A neutral Te-on-Nb antisite defect (Te_{Nb}) (next to 3 Se and 3 Te) in trigonal W₂Nb₂Se₅Te₃ (P3m1) (supercell of 36 atoms) was studied in rev-vdW-DF2, where its mean radial shift ⟨Δr⟩ of the defect's first neighbours (negative if inward) equals 0.281 Å and its max. displacement of host atoms equals 0.364 Å.

Within PBE, a neutral Ge-on-N antisite defect (Ge_{N}) (next to 3 Ge and 1 Sn) in cubic SnGe₅N₈ (F4̄3m) (supercell of 28 atoms) is found to have a mean radial shift ⟨Δr⟩ of the defect's first neighbours (negative if inward) of 0.250 Å and a max. displacement of host atoms of 0.605 Å.